Simulation summary

| formula | space group | system | method | remark | maximum zone-center phonon frequency (no LO-TO splitting) [1/cm] |
|---|---|---|---|---|---|
| L12 VPd$_3$ | - | ε_[111] = +2.25%, uniaxial | PET-OMat-S (machine-learned potential) | not the ground state; without LO-TO splitting | 214 |
| HfTiO4 | P2/c | - | r2SCAN | without LO-TO splitting | 822 |